DFT results

At the PBEsol level, Si: silicon with 3 P added and 4 Si removed, in charge state +1, structure 58d62a shows an energy from the start of -0.31 eV.